Simulation summary

According to SevenNet-l3i5 (machine-learned potential), Ni4Sn3Sb (space group #8) has an energy relative to the Pmm2 order of -2.026 meV/atom.